First-principles data

TiCu3Si3 in Amm2, compare: mixture by BEEF-vdW → BEEF-vdW formation energy -0.216 eV per atom, standard deviation σ_BEEF of the formation energy E_f 0.158 eV per atom, ensemble error estimate for the energy with respect to the mixture of competing phases 22 meV atom⁻¹, ensemble fraction with E < E(competing-phase mixture) 4 %
Y2TiN2 in I4/mmm, compare: mixture by BEEF-vdW → BEEF-vdW formation energy -1.329 eV per atom, standard deviation σ_BEEF of the formation energy E_f 0.211 eV per atom, ensemble error estimate for the energy with respect to the mixture of competing phases 10 meV atom⁻¹, ensemble fraction with E < E(competing-phase mixture) 0.00 %
Ni4AlPSe4 in P-3m1, no. 164, compare: mixture by BEEF-vdW → BEEF-vdW formation energy -0.411 eV per atom, standard deviation σ_BEEF of the formation energy E_f 0.082 eV per atom, ensemble error estimate for the energy with respect to the mixture of competing phases 21 meV atom⁻¹, ensemble fraction with E < E(competing-phase mixture) 1 %
Ru2IrO5 in C2/c, compare: mixture by BEEF-vdW → BEEF-vdW formation energy -0.725 eV per atom, standard deviation σ_BEEF of the formation energy E_f 0.292 eV per atom, ensemble error estimate for the energy with respect to the mixture of competing phases 33 meV atom⁻¹, ensemble fraction with E < E(competing-phase mixture) 0.00 %